Computed values

Formula & Symmetry & Method & Remark & Result \\
\hline
SnCu$_{5}$Y$_{12}$ & Immm & DFT-r2SCAN & - & D(E$_{F}$) with spin-orbit interaction 0.72 per eV per atom \\
GaAu$_{5}$Sb & P4/mmm & DFT-r2SCAN & - & D(E$_{F}$) with spin-orbit interaction 0.31 per eV per atom \\
Zr5CuBi3 & P63/mcm & DFT-r2SCAN & - & D(E$_{F}$) with spin-orbit interaction 0.51 per eV per atom \\
Au$_{2}$ScAcGe$_{2}$ & P$\bar{3}$m1 & DFT-r2SCAN & - & D(E$_{F}$) with spin-orbit interaction 0.25 per eV per atom \\
CoIF$_{2}$ & C2/m & r2SCAN+U+rVV10 & - & D(E$_{F}$) with spin-orbit interaction 0.15 per eV per atom \\
IrNi$_{9}$Co$_{2}$ & P4/mmm & DFT-r2SCAN & - & D(E$_{F}$) with spin-orbit interaction 1.14 per eV per atom; cohesive energy per atom with spin-orbit coupling (SOC) 4.71 eV per atom \\
Nb$_{5}$Ge$_{2}$Sb & I4/mcm & DFT-r2SCAN & - & D(E$_{F}$) with spin-orbit interaction 0.52 per eV per atom \\
Ca2RhSnGe & C2/m & DFT-r2SCAN & - & D(E$_{F}$) with spin-orbit interaction 0.53 per eV per atom \\
Sn$_{2}$PtTi$_{8}$ & C2/m & DFT-r2SCAN & - & D(E$_{F}$) with spin-orbit interaction 0.85 per eV per atom \\
Mn$_{3}$Ca$_{4}$SbO$_{12}$ & P$\bar{1}$ & r2SCAN+U & - & D(E$_{F}$) with spin-orbit interaction 0.09 per eV per atom \\
PrHg & Pm-3m & DFT-r2SCAN & 4f levels left out & D(E$_{F}$) with spin-orbit interaction 1.00 per eV per atom \\
GaAuCuMn & F$\bar{4}$3m & DFT-r2SCAN & - & D(E$_{F}$) with spin-orbit interaction 0.33 per eV per atom \\
MgAuO2 & Cmmm & DFT-r2SCAN & - & D(E$_{F}$) with spin-orbit interaction 0.11 per eV per atom \\
HfZr3Pb2C2 & P3m1 & DFT-r2SCAN & - & D(E$_{F}$) with spin-orbit interaction 0.40 per eV per atom \\
ZnCuTe$_{2}$ & I$\bar{4}$2d & r2SCAN+rVV10 & - & D(E$_{F}$) with spin-orbit interaction 0.57 per eV per atom \\
ZnPtPdLa$_{2}$ & P2$_{1}$/m & DFT-r2SCAN & - & D(E$_{F}$) with spin-orbit interaction 0.61 per eV per atom \\
Ca2Pt2Si & Fdd2 & DFT-r2SCAN & - & D(E$_{F}$) with spin-orbit interaction 0.32 per eV per atom; cohesive energy per atom with spin-orbit coupling (SOC) 4.89 eV per atom \\
In$_{2}$Hf$_{6}$N & Fm$\bar{3}$m & DFT-r2SCAN & - & D(E$_{F}$) with spin-orbit interaction 0.97 per eV per atom \\
Pt$_{3}$Zr$_{2}$Mg$_{2}$ & R3m & DFT-r2SCAN & - & D(E$_{F}$) with spin-orbit interaction 0.19 per eV per atom; cohesive energy per atom with spin-orbit coupling (SOC) 5.24 eV per atom \\
Pd$_{2}$Mn$_{3}$Te$_{8}$ & C2/m & r2SCAN+rVV10 & - & D(E$_{F}$) with spin-orbit interaction 0.50 per eV per atom \\
AlMnHf$_{2}$ & P4/mmm & DFT-r2SCAN & - & D(E$_{F}$) with spin-orbit interaction 0.22 per eV per atom; cohesive energy per atom with spin-orbit coupling (SOC) 4.96 eV per atom \\
Pd$_{8}$Si$_{2}$Te & C2/m & DFT-r2SCAN & - & D(E$_{F}$) with spin-orbit interaction 0.33 per eV per atom \\
AlPt$_{3}$Ca$_{3}$ & Cmcm & DFT-r2SCAN & - & D(E$_{F}$) with spin-orbit interaction 0.39 per eV per atom; cohesive energy per atom with spin-orbit coupling (SOC) 4.61 eV per atom \\
InPt$_{2}$EuSi & P4/nmm & DFT-r2SCAN & - & D(E$_{F}$) with spin-orbit interaction 0.88 per eV per atom \\
Zn$_{3}$Pt$_{2}$Y$_{3}$ & P$\bar{6}$2m & DFT-r2SCAN & - & D(E$_{F}$) with spin-orbit interaction 0.61 per eV per atom; cohesive energy per atom with spin-orbit coupling (SOC) 4.16 eV per atom \\
FeMnTa$_{6}$ & I4/mmm & DFT-r2SCAN & - & D(E$_{F}$) with spin-orbit interaction 0.56 per eV per atom; cohesive energy per atom with spin-orbit coupling (SOC) 6.63 eV per atom \\
U3Ru4Al12 & P63/mmc & DFT-r2SCAN & - & D(E$_{F}$) with spin-orbit interaction 0.51 per eV per atom \\
Ta3Pd & Cmmm & DFT-r2SCAN & - & D(E$_{F}$) with spin-orbit interaction 0.94 per eV per atom \\
SnGaZn$_{2}$Sr & I4mm & DFT-r2SCAN & - & D(E$_{F}$) with spin-orbit interaction 0.23 per eV per atom \\
PtCu5Al6 & Immm & DFT-r2SCAN & - & D(E$_{F}$) with spin-orbit interaction 0.21 per eV per atom; cohesive energy per atom with spin-orbit coupling (SOC) 4.19 eV per atom \\
SnV$_{2}$Nb & Ama2 & DFT-r2SCAN & - & D(E$_{F}$) with spin-orbit interaction 0.76 per eV per atom \\
Pt$_{3}$Ni & Pmmm & DFT-r2SCAN & - & D(E$_{F}$) with spin-orbit interaction 1.15 per eV per atom; cohesive energy per atom with spin-orbit coupling (SOC) 5.05 eV per atom \\